Crystal, Theory, Result
GaN(110) [F4̄3m]/Sb₂S₃(100) [Pnma] heterojunction, r²SCAN+rVV10 with HSE06 band edges, valence offset (film less substrate) -0.61 eV; conduction offset (film less substrate) 0.61 eV
HfMo₂(111) [Fd3̄m] grown on TiAl(001) [P4/mmm], r²SCAN+rVV10, work of separation 5.31 J/m²; shortest distance across 2.59 Å; contact potential 0.15 eV